Computed values

crystal & system & method & remark & result \\
\hline
bare Si(100), with buckled dimers (p(2×2)) & surface Si atom (bonded to 3 Si, and to O of the adsorbate; 0.4 Å below the adsorbate-free surface's top heavy atom) beside intact adsorbed acetone, coverage 0.85 per nm² & PBEsol ΔSCF on r2SCAN+rVV10 geometries & - & Si 2p3/2 binding energy (referenced to the vacuum level of the adsorbate-free surface, calibrated to one measured line) 104.68 eV; Si 2p3/2 chemical shift referenced to the substrate's own Si 2p3/2 line 0.34 eV \\
α-cristobalite SiO2(101) with 2.4 OSiMe3 and 2.4 OH per nm² & surface Si atom (bonded to O and 3 C; 1.4 Å below the surface's top heavy atom; one of 4 alike) & HSE06 ΔSCF on r2SCAN+rVV10 geometries & its lab check passed, but had no case like this; one of several forms of this termination & silicon 2p3/2 ionisation energy referred to the vacuum level and calibrated against one measured line 105.71 eV; Si 2p3/2 chemical shift referenced to the substrate's own Si 2p3/2 line -2.15 eV \\